Calculated properties

Crystal	Space group	Case	Theory	Result
Mo2BeB	No. 38	(104) surface	r2SCAN meta-GGA	γ_surf 3.48 J m-2
Mn2Ru3Ga4	No. 164	-	r2SCAN meta-GGA	formation energy -0.23 eV/atom
perovskite YScO3	-	-	HSE06 hybrid DFT	total magnetic moment per atom 0.00 μB per atom
In2AlSb3	No. 119	-	HSE06 hybrid DFT	calculated Eg 0.93 eV
Li2ZrN2	No. 164	-	r2SCAN+rVV10	bulk modulus B0 146 GPa
YSc3O6	No. 206	cobalt-for-scandium substitution (CoSc)	the study of a defect (r2SCAN, against HSE06's band edges)	defect formation energy at mid-gap under the most favorable growth conditions 0.72 eV
KLiPbF6	No. 163	-	PBE0	calculated minimum vertical gap between the valence and conduction bands 6.65 eV; D_calc 4.05 g/cc; decomposition energy (negative if stable) -4 meV per atom
Sr4Bi2O	No. 107	hydrogen interstitial (H_i)	the study of a defect (r2SCAN+rVV10, against HSE06's band edges)	defect formation energy at mid-gap under the most favorable growth conditions 1.02 eV
YPt2In	No. 194	(10-11) surface	r2SCAN meta-GGA	γ_surf 1.36 J m-2
Heusler LiAg2In	-	neutral vacant indium site (VIn), In-rich limit	r2SCAN meta-GGA	formation enthalpy 1.32 eV
Au2O(SeO3)2	No. 32	-	r2SCAN+rVV10 for the defects, against the other code's G0W0 band edges	n-type dopability limit EC − EF (EC from one-shot GW) -0.47 eV
Ba2Ni	No. 12	-	r2SCAN meta-GGA	total magnetic moment per atom 0.01 μB per atom
Ca3IrSn3	C2/m	-	r2SCAN meta-GGA	total magnetic moment per atom 0.00 μB per atom
Sn3WO6	C2/c	neutral O vacancy	HSE06 hybrid DFT	change in total supercell magnetisation on introducing a vacancy 0.00 Bohr magnetons
Mg4Ag5Cd	P4/mmm	-	r2SCAN meta-GGA	mean atomic volume 18.1 Å3/atom
BiAs	R3m	(01-15) surface	rev-vdW-DF2	γ_surf 0.48 J m-2